DFT results

With r2SCAN+rVV10, we obtain for the Ga2S3 analogue of monolayer α-In2Se3 (εxx = εyy = -2%, geometry optimized from a polar structure, bottom metal CN = 4, top metal CN = 6) (remark: not checked against measurements) a lattice constant of 3.521 Å, a thickness between its outer atomic planes of 5.98 Å, a height of the middle anion above the metals' mean of 0.315 Å, an out-of-plane 2D polarization (positive upward) of -14.62 pC/m, an electrostatic potential step (vacuum above minus below) of -1.651 V and a mean in-plane 2D stress (positive if tensile) of -3.54 N/m.
Calculations on the etch step *MoO + *O → MoO2(g) (the Mo is an adatom, and takes O from the terrace) on Mo(110) with 3.6 O per nm² on its terrace (1.12 nm² cell) with RPBE//r2SCAN+rVV10 (remark: not checked against measurements; the open-shell product is less sure) yield an overall barrier (largest rise from any state to a later one, desorption included) of 4.71 eV.
With rev-vdW-DF2, we obtain for Ru(cyclo[CCHCHCHCHCH])(tmm) adsorbed on Ru(0001) (tmm: trimethylenemethane) a shortest bond from adsorbate Ru to surface Ru of 2.39 Å, a shortest bond from adsorbate C to surface Ru of 2.11 Å, a shortest bond from adsorbate H to surface Ru of 2.00 Å, a longest Ru-C bond length within the adsorbate of 2.09 Å, a longest C-C bond length within the adsorbate of 1.47 Å and a C-H bond length within the adsorbate of 1.15 Å.
With r2SCAN on r2SCAN+rVV10 geometries, we obtain for a free-standing HfO2 slab (parent phase: polar orthorhombic Pca21, orientation: (101), cation layers: 8) (polar axis along c, 1×2 cell, F⁻ adsorption on the positive face and F-for-O substitution on the negative face, 3 of each per 73 Å² cell) (remark: not checked against measurements) an energy of the crystal that it was cut from relative to the bulk monoclinic (P21/c) phase of 61.7 meV per cation and a vacuum level at the polarization's positive face minus that at its negative face of 1.24 eV.
Calculations on initially bare α-quartz SiO2(0001), closed by siloxane bridges, after adsorbing 0.7 HCl per nm² (1.44 nm² cell) with r2SCAN+rVV10 (remark: a rebuilt layer, which a real surface needn't reach; from a provisional projection) yield a mean H-O ICOHP (added H bonded to 1 O) of -9.63 eV and a mean H-O bond order ICOBI (added H bonded to 1 O) of 0.72.
With r2SCAN+rVV10, we obtain for Hf0.5Zr0.5O2:Er (12.5 cat%) in the monoclinic P21/c phase with compensating V_O on 3.12% of sites (stress-free, Hf14Zr14Er4O62 SQS supercell, one configuration) an effective coordination number of O of 3.4 and a mean bond length of O of 2.140 Å.
With HSE06 on r2SCAN geometries, we obtain for an H atom (of a hydroxyl; nearest O at 0.972 and 2.49 Å; its O has Zn at 2.09 Å (which has 5 O), In at 2.18 Å (6 O), Zn at 2.28 Å (4 O)) at interstitial H (charge -1; as a hydroxyl; nearest metals Zn at 2.6 Å, Zn at 2.7 Å, In at 2.7 Å, Ga at 3.1 Å and Ga at 3.3 Å) in amorphous InGaZnO4 (a-InGaZnO4) (remark: such values missed their lab check, which had only other elements; a learned potential made the glass; metals trap two of the electrons, and in HSE06 such forms are almost never as stable as charge +1; includes a lasting rearrangement of the glass) a quadrupole coupling C_Q of ²H of 0.285 MHz and a field-gradient asymmetry η of 0.03.
With ωB97M-V//ωB97X-D3(BJ), we obtain for the gas-phase DEA reaction CaH2 + e⁻ → CaH + H⁻ (remark: not checked against measurements) a thermochemical threshold energy at 0 K of 1.92 eV.
With LAK on r2SCAN geometries, we obtain for an In atom (neighbours O at 2.11, 2.19, 2.21, 2.25, 2.34 and 2.42 Å; nearest metal Ga at 3.03 Å; 4.7 Å from the defect) at an O vacancy (charge +1; the missing O was bonded to 2 In, 1 Ga and 1 Zn; nearest metals Ga at 1.8 Å, Zn at 2.0 Å, In at 2.5 Å, In at 3.0 Å and Ga at 3.5 Å) in amorphous In-Ga-Zn-O (In:Ga:Zn = 5:1:3) (remark: not checked against measurements; a learned potential made the glass; the isotropic part lacks core polarization; this form is never the stable one in HSE06) an isotropic ¹¹⁵In hyperfine coupling of 28.6 MHz, a principal ¹¹⁵In hyperfine value (smallest in size) of 27.5 MHz, a principal ¹¹⁵In hyperfine value (middle in size) of 28.4 MHz and a principal ¹¹⁵In hyperfine value (largest in size) of 29.8 MHz.
Calculations on an Al atom (bonded to 2 C and Cl, and to O of the surface) of intact adsorbed AlMe2Cl on hydroxylated α-Al2O3(0001) slab carrying 15.3 bridging OH groups per square nanometer of surface (0.73 nm⁻² coverage) with HSE06 ΔSCF on r2SCAN+rVV10 geometries (remark: its lab check passed, but had no case like this) yield a core-level Al 2p3/2 binding-energy shift (relative to the substrate's own line) of 0.06 eV.
Calculations on an In atom (neighbours O at 2.04, 2.07, 2.10, 2.16 and 2.27 Å; nearest metal In at 3.09 Å; 3.1 Å from the defect) at interstitial H (charge +1; as a hydroxyl; nearest metals Ga at 2.4 Å, In at 2.7 Å, Ga at 2.8 Å, In at 2.9 Å and In at 3.1 Å) in amorphous In-Ga oxide (In:Ga = 1:1) with HSE06 on r2SCAN geometries (remark: such values missed their lab check, which had only other elements; a learned potential made the glass; includes a lasting rearrangement of the glass) yield a quadrupole coupling C_Q of ¹¹⁵In of -335 MHz and a field-gradient asymmetry η of 0.45.
With harmonic transition-state theory on optB88-vdW//rev-vdW-DF2, we obtain for the reaction Rh(acac)(cod)* → Rh(CH3C(O)CHC(CH2)O)(cod)* + H* on Rh(111) precovered with 10.2 H per nm² (1.57 nm² cell, acac: acetylacetonate, cod: 1,5-cyclooctadiene) (remark: the same calculation in rev-vdW-DF2 missed its lab check on clean surfaces' barriers; any barrier to entering the layer is left out; may be too fast, as any rise to the separated fragments isn't counted) a log10 of the reaction probability per collision from the gas (300 °C, if the layer doesn't block it) of 0.0.